In-Ga-O in the amorphous phase (In:Ga at. ratio 2:1), O atom (neighbours In at 2.14 Å (which has 3 O), In at 2.18 Å (5 O), In at 2.19 Å (6 O), In at 2.39 Å (6 O); 2.81 Å from the defect) at an O vacancy holding one H (charge 0; as H on metal; the missing O was bonded to 2 In and 2 Ga; nearest metals Ga at 1.9 Å, Ga at 2.1 Å, In at 2.2 Å, In at 2.6 Å and Ga at 3.4 Å) / r²SCAN (remark: a learned potential made the glass; the structure isn't a minimum in HSE06; it may ionize in a larger cell; this form is never the stable one in HSE06) / net s spin on the atom (in its PAW sphere) 0.010 electrons / net p spin on the atom (in its PAW sphere) 0.074 electrons
4H-SiC (P63mc), S on C's site next to interstitial C, 4H polytype, charge +1, spin 1/2, on the hexagonal site of C, about C1 symmetry, nucleus: C with 4 Si at 1.86 to 1.89 Å, 2.69 Å from the atom with the most spin / PBEsol on HSE06 geometries / isotropic ¹³C hyperfine coupling a 24.6 MHz / axial ¹³C hyperfine coupling b (A∥ = a + 2b) 3.07 MHz / net spin on the atom (in its Voronoi cell) 0.030 electrons
Ge(100)(2×1) with two Br atoms per dimer (one on each Ge), etch step (*Ge)2(*GeBr)GeBr + MeOH(g) → (*Ge)2(*GeBr)Ge(OCH3) + HBr(g) (MeOH replacing Br), 1.28 nm² cell / HSE06-D3(BJ)//r2SCAN+rVV10 with a CCSD(T) cluster correction (remark: not checked against measurements) / adsorption energy before reaction (negative if bound) -0.21 eV / reaction energy (from the separated reactants to the separated products) 0.67 eV / reaction energy (from the separated reactants to the adsorbed products, before desorption) 0.41 eV / desorption energy of the gaseous product 0.26 eV
Ag substituting for Cu at the Σ5 (310)[001] symmetric tilt grain boundary in fcc Cu, one Ag atom per 0.20 nm² of boundary, pulled along its normal at 0 K with the lateral lattice held, 40-site bicrystal 3.6 Å across at its narrowest with boundaries 12 Å apart, strain counted from the clean bicrystal's length, tension positive / r²SCAN (remark: not fully relaxed) / normal stress (at 18% strain) 10.9 GPa
alpha-Al2O3 (R-3c, no. 167), Tc substitutional on Al, charge +1, spin 3/2, about C3 symmetry, nucleus: Tc with 6 O at 1.96 to 2.00 Å, part of the defect and with the most spin / DD-PBE0 on HSE06 geometries / net spin on the atom (in its Voronoi cell) 2.414 electrons
coherently strained Al0.25Ga0.75N on GaN(0001), Ga atom (bonded to 3 N at 1.97 to 2.08 Å and 1 Ga at 2.66 Å; 1.8 Å from the defect's centre; 6.1 Å into the GaN from the interface at the Ga face (0001) of GaN) at an N vacancy (charge -1; 6.2 Å into the GaN from the interface at the N face (000-1) of GaN) in a stack / HSE06 (remark: one small model of the interface; the alloy is an ordered stand-in) / intrinsic-atomic-orbital (IAO) charge of Ga (ground state) 0.54 e
ZrSi2 (Cmcm), neutral Zr vacancy / optB86b-vdW on r2SCAN geometries (remark: not checked against measurements) / formation energy (against bulk Zr) 3.44 eV
amorphous Ga2O3, O atom (neighbours Ga at 1.85 Å (which has 5 O), Ga at 1.89 Å (4 O), Ga at 1.90 Å (5 O); 2.39 Å from the defect) at an O vacancy (charge +2; the missing O was bonded to 4 Ga; nearest metals Ga at 2.0 Å, Ga at 2.1 Å, Ga at 2.5 Å, Ga at 2.7 Å and Ga at 3.1 Å) / r²SCAN (remark: such values missed their lab check; a learned potential made the glass) / quadrupole coupling C_Q of ¹⁷O 5.69 MHz / field-gradient asymmetry η 0.09
cubic Sc2O3 (Ia-3), Si on O's site / G₀W₀@r2SCAN + r2SCAN relaxation energies (remark: an unsure finite-size correction; the host's gap may be too narrow; not converged with the cell's size; not checked against measurements) / transition level above valence band (+6/+4) 2.71 eV
the aqueous cleavage of the Zn-Te bond of Zn(OH)(H2O)2-TeH (a cluster model of ZnTe) by water, 3 further explicit waters, in pure water, hydrolysis / PBE0-D3(BJ)/SMD//B3LYP-D4 (remark: this method missed its lab check; includes the metal's uptake of water; the metal may hold too few waters) / Gibbs energy of the reactant complex relative to the separated reactants (25 °C) -14.8 kJ/mol / Gibbs energy of the product complex relative to the separated reactants (25 °C) 36.4 kJ/mol
monoclinic HfO2, F interstitial next to a Ca substitutional on Hf, net spin 1 μB at charge -2 and 0 μB at charge -3, in a metastable form at charge -3 / DD-r2SCAN + one-dimensional multiphonon theory with HSE06 coupling (remark: one charge is never the lowest (negative U); the host also self-traps holes; from an extrapolated curve; other routes probably dominate; depends on where the coupling is taken; such values missed their lab check badly, and real capture can be far faster) / direct multiphonon capture cross-section at 300 K (hole capture at charge -3) 5.6e-17 cm²
hydroxylated α-cristobalite SiO2(101) (single silanols, 4.9 OH/nm²), reaction Zr-O-H* + Ti(OMe)4 → Zr-O-Ti(OMe)3* + MeOH (next cycle's ligand exchange; following O-H* + ZrCl4 → O-ZrCl3* + HCl and then O-ZrCl3* + H2O → O-ZrCl2(OH)* + HCl and then O-ZrCl2(OH)* + H2O → O-ZrCl(OH)2* + HCl and then O-ZrCl(OH)2* + H2O → O-Zr(OH)3* + HCl; the grafted Zr is bonded to one O and one OH of the surface), 1.63 nm² cell / r2SCAN+rVV10 / highest occupied level of the slab (before the step, relative to vacuum) -7.67 eV / lowest unoccupied level of the slab (before the step, relative to vacuum) -1.26 eV / change in the cell's outward dipole (at the transition state, from the surface before the step) 0.49 e Å